Crystal; Space group; Case; Method; Remark; Result
silver indium telluride (AgInTe₂); Pna2₁, No. 33; holes; HSE06 + SOC; -; "Seebeck coefficient at 300 K and a carrier concentration of 1e+18 cm⁻³ 416 uV/K; Seebeck coefficient at 300 K and a carrier concentration of 1e+19 cm⁻³ 236 uV/K; Seebeck coefficient at 300 K and a carrier concentration of 1e+20 cm⁻³ 102 uV/K; Seebeck coefficient at 300 K and a carrier concentration of 1e+21 cm⁻³ 22 uV/K"
BaAg₂Se₂; P3̄m1, No. 164; electrons in the conduction band; r2SCAN + SOC; -; "Seebeck coefficient at 300 K and a carrier concentration of 1e+18 cm⁻³ -259 uV/K; Seebeck coefficient at 300 K and a carrier concentration of 1e+19 cm⁻³ -98 uV/K; Seebeck coefficient at 300 K and a carrier concentration of 1e+20 cm⁻³ -27 uV/K"
Ca₄P₂Te; I4̄2d, No. 122; electrons in the conduction band; r2SCAN + SOC; -; "Seebeck coefficient at 300 K and a carrier concentration of 1e+18 cm⁻³ -695 uV/K; Seebeck coefficient at 300 K and a carrier concentration of 1e+19 cm⁻³ -497 uV/K; Seebeck coefficient at 300 K and a carrier concentration of 1e+20 cm⁻³ -302 uV/K; Seebeck coefficient at 300 K and a carrier concentration of 1e+21 cm⁻³ -128 uV/K"
PtSnSe₄; C2/m, No. 12; electrons in the conduction band; r2SCAN + SOC; The undoped crystal's own electrons and holes change the coefficient by 10 μV/K or more up to 10¹⁸ per cm³ at 600 K and up to 10¹⁹ at 900 K, and the second set's often at heavier doping and lower temperature too. Those values hang on the gap, and on giving electrons and holes the same relaxation time. r2SCAN usually makes a gap too narrow. HSE06 gives these bands a gap of 0.99 eV; "Seebeck coefficient at 300 K and a carrier concentration of 1e+18 cm⁻³ -592 uV/K; Seebeck coefficient at 300 K and a carrier concentration of 1e+19 cm⁻³ -395 uV/K; Seebeck coefficient at 300 K and a carrier concentration of 1e+20 cm⁻³ -211 uV/K; Seebeck coefficient at 300 K and a carrier concentration of 1e+21 cm⁻³ -86 uV/K"